DFT results

the gas-phase ligand exchange NbCl5 + Al(C2H5)3 → Nb(C2H5)Cl4 + Al(C2H5)2Cl by transition-state theory with Eckart tunneling on PW6B95-D3(BJ)//ωB97X-D3(BJ) (remark: not checked against measurements; in ωB97M-V at 300 °C it's limited by collisions, so only an upper bound; overstated, as the saddle lies below the reactants) -> base-10 logarithm of the limiting high-pressure rate constant k∞ in cm³ molecule⁻¹ s⁻¹ at 100 °C -9.6, base-10 logarithm of the limiting high-pressure rate constant k∞ in cm³ molecule⁻¹ s⁻¹ at 200 °C -9.6, base-10 logarithm of the limiting high-pressure rate constant k∞ in cm³ molecule⁻¹ s⁻¹ at 300 °C -9.6, base-10 logarithm of the limiting high-pressure rate constant k∞ in cm³ molecule⁻¹ s⁻¹ at 400 °C -9.9
CO adsorbed on Co/Si-terminated CoSi(100), lateral cell area: 1.17 nm² by rev-vdW-DF2 (remark: a forced packing, past saturation) -> WF at 13.7 per nm² 5.84 eV, mean Bader partial charge summed over each adsorbate, at 13.7 adsorbates per square nanometer -0.34 e, WF at 15.4 per nm² 5.91 eV, mean Bader partial charge summed over each adsorbate, at 15.4 adsorbates per square nanometer -0.34 e